DFT results

orthorhombic ordered Ge₀.₅Si₀.₅O₂ [Cmmm, #65]; GW (G0W0@PBE); calculated minimum direct energy gap: 5.185 eV
NiAs-type BaO; HSE06@PBE; calculated minimum direct energy gap: 3.971 eV; vs expt.: BaO (NaCl type, Fm-3m): smallest direct gap = 3.98 eV (single crystal, 2 K, direct gap at X point)